DFT results

HfTeS, freestanding sheet / DFT-r2SCAN / IP 5.50 eV
CoNi2Si6 (space group I4/mmm, #139) / MACE-MPA-0 (machine-learned potential) / E_form -0.42 eV/atom
4H-silicon carbide, indium replacing silicon (site 2 of 2), 1 in 16 / PBE+D3(BJ) (remark: doubtful: it includes the strain energy of another functional's geometry) / substitutional energy 4.42 eV
AgAu2 (space group Immm, #71), (010) face, 8.2 Å film / PBE+D3(BJ) / density of states N(E) averaged over approximately E_F ± 0.2 eV 0.275 states/eV per atom
copper iodide (CuI) (space group P3m1, #156), freestanding sheet, 1 layer / r2SCAN+D3(BJ) / mean nearest-neighbor separation 2.581 Å / thickness d from the bottommost to the topmost atom 3.816 Å / lattice constant a 4.104 Å
Y2Se3, sheet / vdW-DF-C09 / IP 6.70 eV
Hf2TiSi3O12 (space group P2, #3) / DFT-PBEsol (remark: doubtful) / harmonic average of the effective mass of holes over crystal directions 2.215 mₑ
fcc cobalt, (110) face, 7.4 Å film / PET-OMat-S (machine-learned potential) / surface energy σ 2.50 J m-2 [experiment: Co (Fm-3m): mean surface energy 1.95 J/m² (solid at melting point)]